Fd-3m YRh2(110) on Pm-3n Cr3Si(110) by r2SCAN+rVV10 → work of separation per unit area 4.78 J m⁻², closest atomic contact across the interface 2.28 Å, contact potential difference V_CPD -0.0461 eV
I4/mmm CaO2(001) on P21/c TaON(11-1) by r2SCAN+rVV10 → work of separation per unit area 0.794 J m⁻², closest atomic contact across the interface 2.13 Å, interface dipole Δ -1.07 eV
tetragonal MgGeP2 (001) with a cubic ScAl3 (100) overlayer by r2SCAN+rVV10 with HSE06 band edges (remark: this method failed a lab check: a barrier's change between two metals on one substrate) → Schottky barrier Φn 1.33 eV, Schottky barrier Φp 0.752 eV
cubic CaF2 (111)/orthorhombic Cu2HgSiSe4 (010) by r2SCAN+rVV10 → work of separation per unit area 0.352 J m⁻², closest atomic contact across the interface 2.28 Å, interface dipole Δ -0.486 eV
In(101) on CeO2(110) (fluorite structure) by r2SCAN+rVV10 → interfacial distance 2.50 Å
trigonal PbSb2O6 (11-20)/rhombohedral Al2O3 (01-12), coincidence cell 2 by r2SCAN+rVV10 → work of separation per unit area 1.57 J m⁻², closest atomic contact across the interface 1.83 Å, interface dipole Δ 0.133 eV
tetragonal FePt (001)/rhombohedral BaTiO3 (11-20) by r2SCAN+rVV10 (remark: this method failed a lab check: work of separation) → work of separation per unit area 1.19 J m⁻²
Fm-3m ScAs(100) on P43212 Cu2S(101) by r2SCAN+rVV10 (remark: this method failed a lab check: work of separation) → work of separation per unit area 1.08 J m⁻²
C2/m AlWO4(20-1) on F-43m ZnSe(110) by r2SCAN+rVV10 → work of separation per unit area 0.289 J m⁻², closest atomic contact across the interface 2.10 Å, interface dipole Δ -0.128 eV
cubic Ag (100)/tetragonal BaMoO4 (001) by r2SCAN+rVV10 → closest atomic contact across the interface 2.48 Å, interface dipole Δ 0.733 eV
rhombohedral KErS2 (10-14)/hexagonal MoSe2 (0001) by r2SCAN+rVV10 → work of separation per unit area 0.333 J m⁻², closest atomic contact across the interface 3.44 Å, interface dipole Δ -0.263 eV
Ba3ZnNb2O9 (P-3m1) by DFT (r2SCAN) → net spin moment 0.00 μ_B/atom
I-42m V3S(110) on Pm-3m LaMg(110) by r2SCAN+rVV10 → work of separation per unit area 2.34 J m⁻², closest atomic contact across the interface 2.63 Å, contact potential difference V_CPD 0.326 eV
P63/mmc BaNiO3(10-10) on R-3 MgPdF6(0001) by r2SCAN+rVV10 with HSE06 band edges → valence band step from MgPdF6 to BaNiO3 2.16 eV, conduction band step from MgPdF6 to BaNiO3 1.12 eV
tetragonal Ba4Sb2O (101)/trigonal SiO2 (10-10) junction by r2SCAN+rVV10 with HSE06 band edges → valence band step from SiO2 to Ba4Sb2O 4.83 eV, conduction band step from SiO2 to Ba4Sb2O -2.07 eV
VN (110) covered by Cu (111) by r2SCAN+rVV10 → interface separation energy 2.67 J m⁻², interfacial work of adhesion (bounded above by 2γ of the metal) 2.67 J m⁻², angle of contact 63.8 °, interfacial distance 2.02 Å
P63/mmc Tb(10-11) on Im-3m Nb(110) by r2SCAN+rVV10 → work of separation per unit area 2.88 J m⁻², closest atomic contact across the interface 2.93 Å, contact potential difference V_CPD -1.43 eV
CaLa/a-Al2O3 interface by r2SCAN with HSE06 band edges (remark: a learned potential made the glass; doubtful) → Schottky barrier Φp 5.04 eV
MoPb/a-SiO2 interface by r2SCAN with HSE06 band edges (remark: a learned potential made the glass; doubtful) → Schottky barrier Φp 5.19 eV
Zr2Nb2C3 (C2/m), (101) face by DFT (r2SCAN) → surface energy 2.14 J m⁻²
cubic ScAl3 (111)/hexagonal CuS (0001) by r2SCAN+rVV10 → work of separation per unit area 1.72 J m⁻², closest atomic contact across the interface 2.34 Å
monolayer Bi2Te3 stacked on monolayer MoTe2 by r2SCAN+rVV10 (remark: unreliable, as it has next to no gap) → E_bind 15.5 meV Å⁻², interlayer distance 3.74 Å, interface dipole Δ 0.0639 eV
Mn2Fe3Ga3 (Pmmm) by DFT (r2SCAN) → max. atomic moment 3.15 Bohr magnetons, net magnetization 1.518 T, spin polarization ratio at the Fermi energy (absolute value) 21 %, energy advantage of parallel spin alignment over the best alternative arrangement 29 meV per magnetic atom
cubic CsF (100)/tetragonal Ba2CaWO6 (110) junction by r2SCAN+rVV10 with HSE06 band edges → valence band step from Ba2CaWO6 to CsF -1.79 eV, conduction band step from Ba2CaWO6 to CsF 1.31 eV
monolayer SnO stacked on monolayer MoO3 by HSE06 with r2SCAN's spin-orbit shift (remark: unreliable, as it has next to no gap) → calculated energy gap of MoO3 3.04 eV, calculated energy gap of SnO 3.96 eV
MgRe/a-Al2O3 interface by DFT (r2SCAN) (remark: a learned potential made the glass) → Φm of the separated electrode 3.41 eV, unrelaxed work of adhesion 1.73 J m⁻²
YF3 (010) covered by Mo (110) by r2SCAN+rVV10 → interfacial distance 2.24 Å
cubic TbZn (110)/cubic K2PtCl6 (110) by r2SCAN+rVV10 (remark: this method failed a lab check: work of separation) → work of separation per unit area 2.09 J m⁻²
orthorhombic Mo2C (111)/orthorhombic Si2N2O (110), coincidence cell 2 by r2SCAN+rVV10 → closest atomic contact across the interface 1.91 Å, interface dipole Δ -0.765 eV
P-3m1 NiTe2(0001) on Fd-3m ScNi2(100) by r2SCAN+rVV10 → work of separation per unit area 2.47 J m⁻², closest atomic contact across the interface 2.43 Å, contact potential difference V_CPD 1.34 eV
cubic MnSe (100)/orthorhombic K2Se3 (010) junction by r2SCAN+rVV10 with HSE06 band edges → valence band step from K2Se3 to MnSe 1.01 eV, conduction band step from K2Se3 to MnSe 1.72 eV
I4/m CsAgO(110) on P-3m1 TiS2(0001) by r2SCAN+rVV10 with HSE06 band edges → valence band step from TiS2 to CsAgO -0.391 eV, conduction band step from TiS2 to CsAgO 1.73 eV